First-principles data

At the r²SCAN level, Zn_{Al} (8-fold site) in Al3AgPt4Y2 (P-4m2, No. 115) (doped with 16.7% zinc) shows a density of states within about 0.4 eV of the Fermi level of 0.412 states/eV per atom.
At the rev-vdW-DF2 level, In substituting for Pd (site 2 of 3) in RhPd3Te6 (R3) (1 in 12) (remark: doubtful) shows a density of states within about 0.4 eV of the Fermi level of 0.509 states/eV per atom.
At the r2SCAN+rVV10 level, neutral V_{Mn} in Pd6MnHf (P4/mmm, No. 123) (supercell of 32 atoms) shows a density of states within about 0.4 eV of the Fermi level of 0.712 states/eV per atom, a spin polarisation near the Fermi level of -1.53 %, a net spin moment of the cell of 13.97 μB and a largest spin moment on one atom of 4.332 μB.
At the GGA-PBEsol level, N substituting for C in LuB2C2 (P4/mbm) (12.5% N) shows a density of states within about 0.4 eV of the Fermi level of 0.169 states/eV per atom.
At the SOGGA11 level, Cd_{Al} in MoSi2-type AlAu2 (I4/mmm, No. 139) (site fraction 1/16) shows a density of states within about 0.4 eV of the Fermi level of 0.259 states/eV per atom.
According to SG4, BiCuCa (P63mc, No. 186) has a density of states within about 0.4 eV of the Fermi level of 0.111 states/eV per atom.
According to optB88-vdW, Cd substituting for Mn in MnNi3 (P63/mmc) (1 in 6) has a density of states within about 0.4 eV of the Fermi level of 1.285 states/eV per atom, a spin polarisation near the Fermi level of -3.59 %, a net spin moment of the cell of 24.72 μB and a largest spin moment on one atom of 3.132 μB.
According to DFT-LDA, Al6NiCuTi4 (P-3m1, No. 164) has a density of states within about 0.4 eV of the Fermi level of 0.932 states/eV per atom and a largest spin moment on one atom of 0.000 μB.
According to GGA-PBEsol, GaRhIr5Mo (Pmmm, No. 47) has a density of states within about 0.4 eV of the Fermi level of 0.643 states/eV per atom, a shear modulus (Hill average) of 174.2 GPa, a Young's modulus (Hill average) of 443.4 GPa, a highest zone-centre vibration of the computed cell of 212.4 cm⁻¹, an energy of mixing from MoRh6Ga and MoIr6Ga in the P4/mmm structure of -6.387 meV/atom and a Poisson's ratio (Hill average) of 0.273.
At the DFT-LDA level, Sn_{Sb} in AuTi4SbN2 (P-6m2, No. 187) (site fraction 1/4) shows a density of states within about 0.4 eV of the Fermi level of 0.726 states/eV per atom.
According to HSE, neutral V_{Ga} in ordered TiRhNiGa0.5Al0.5 (P-4m2, No. 115) (supercell of 32 atoms) has a density of states within about 0.4 eV of the Fermi level of 0.566 states/eV per atom.
At the BEEF-vdW level, neutral Ni_{Sn} (site 2 of 3) in SnInNi2 (Pmm2, No. 25) (supercell of 24 atoms) shows a density of states within about 0.4 eV of the Fermi level of 0.698 states/eV per atom, a spin polarisation near the Fermi level of -19.26 %, a net spin moment of the cell of 1.259 μB and a largest spin moment on one atom of 0.727 μB.
According to GAM, neutral V_{N} in Ni2LaGeN (C2/c, No. 15) (supercell of 30 atoms) has a density of states within about 0.4 eV of the Fermi level of 0.637 states/eV per atom.
According to r2SCAN+SOC, GeSi3C (Cm, No. 8) has a density of states within about 0.4 eV of the Fermi level of 0.087 states/eV per atom.
At the GFN1-xTB (tight binding) level, neutral V_{Cu} in CuZr2S4 (I41/amd, No. 141) (supercell of 28 atoms) shows a density of states within about 0.4 eV of the Fermi level of 1.705 states/eV per atom.
At the optPBE-vdW level, neutral V_{Si} (next to 8 Mo and 2 Si) in NiMo9Si6 (C2, No. 5) (supercell of 32 atoms) shows a density of states within about 0.4 eV of the Fermi level of 0.630 states/eV per atom.
According to EV93, TiCr2O6 (P-31m) has a density of states within about 0.4 eV of the Fermi level of 0.445 states/eV per atom, a spin polarisation near the Fermi level of 100 % and a largest spin moment on one atom of 2.051 μB.
At the GGA-PBEsol level, In3AgAuPtY3 (P3, No. 143) shows a density of states within about 0.4 eV of the Fermi level of 0.423 states/eV per atom.
According to HSE, neutral Va_{V} (site 4 of 5) in Pt3V12As (Pmmm, No. 47) (supercell of 32 atoms) has a density of states within about 0.4 eV of the Fermi level of 0.656 states/eV per atom.
According to HSE, La4GePTe2 (P2/m, No. 10) has a density of states within about 0.4 eV of the Fermi level of 0.271 states/eV per atom.
At the HISS level, As substituting for Ge in LaAuGe (P-6m2) (1 in 12) shows a density of states within about 0.4 eV of the Fermi level of 0.395 states/eV per atom.
According to GGA-PBEsol, Ti_{Zr} in Ta3ZrC4 (Pmmm, No. 47) (site fraction 1/4) has a density of states within about 0.4 eV of the Fermi level of 0.320 states/eV per atom.
At the optB88-vdW level, Mo2Ir5Pt (Amm2) shows a density of states within about 0.4 eV of the Fermi level of 0.769 states/eV per atom.
At the HSE level, Si_{C} (site 5 of 5) in ordered Ta0.2Nb1.8C (P3m1, No. 156) (doped with 6.67% silicon) shows a density of states within about 0.4 eV of the Fermi level of 0.291 states/eV per atom.